compound, symmetry, method, V/N [A^3/atom]
Sc₂OsIr intermetallic, No. 123, DFT (r2SCAN), 16